Q: What does DFT-HSE06 give for a substitutional Nb impurity at the Hf site in polar orthorhombic hafnium oxide in Pca2₁ (remark: less sure for a partly filled d or f shell; the host's gap may be too narrow; this method missed its lab check)?
A: The transition level above valence band (+1/0) is 3.85 eV, the transition level below conduction band (+1/0) is 2.23 eV, the transition level above valence band (0/-1) is 4.45 eV, the transition level below conduction band (0/-1) is 1.63 eV, the transition level above valence band (-1/-4) is 5.52 eV and the transition level below conduction band (-1/-4) is 0.55 eV.

Q: What does DFT-r2SCAN give for amorphous indium zinc oxide (In:Zn = 1:1 in atomic ratio) with interstitial oxygen (at a site where it rests at charge 0 as a peroxide ion, with O bonded to Zn at 2.08 Å, In at 2.18 Å, and O bonded to Zn at 1.96 Å, In at 2.19 Å, Zn at 2.36 Å) (remark: a learned potential made the glass; not checked against measurements, and a related check on crystals missed; one site in one model)?
A: The transition level above valence band (0/-2) is 0.43 eV.

Q: What does HSE06 on r2SCAN geometries give for a single interstitial Ru atom in a-HfAl₂O₅ (mean over cells' lowest sites) (remark: not checked against measurements; a learned potential made the glass)?
A: The transition level above valence band (+4/+3) is 1.30 eV, the transition level above valence band (+3/+2) is 2.05 eV, the transition level above valence band (+2/0) is 3.75 eV and the transition level above valence band (0/-1) is 4.32 eV.

Task: estimate the DFT-r2SCAN result for the Se–Se complex (Se_{Si}–Se_{Si}) in diamond cubic silicon in Fd3̄m (net spin 0 μB at charge +2 and 1 μB at charge +1) (remark: this method missed its lab check).
Answer: transition level above valence band (+2/+1) 0.41 eV and transition level below conduction band (+2/+1) 0.37 eV